A (01$\bar{1}$1)-oriented surface of Ni$_2$Fe$_7$ (space group P$\bar{3}$m1, #164) was studied in r²SCAN, where its work function equals 3.84 eV.